Computed values

tetragonal lanthanum disilicide (I41/amd, tetragonal), carbon–vacancy defect pair (C_i–V_La); RPBE (remark: not checked against measurements); formation energy relative to the most stable C site in the extreme La-rich limit, where a native defect has zero formation energy: 2.52 eV; formation energy relative to the most stable C site in the extreme Si-rich limit, where a native defect has zero formation energy: 0.00 eV; formation energy relative to the most stable C site, at the midpoint of the chemical potential range: 1.01 eV
orthorhombic NiAl3 (Pnma, orthorhombic), carbon–vacancy defect pair (C_i–V_Al), vacancy on the 4c Al site; r2SCAN meta-GGA (remark: not checked against measurements); formation energy relative to the most stable C site in the extreme Al-rich limit, where a native defect has zero formation energy: 1.66 eV; formation energy relative to the most stable C site in the extreme Ni-rich limit, where a native defect has zero formation energy: 0.50 eV; formation energy relative to the most stable C site, at the midpoint of the chemical potential range: 0.83 eV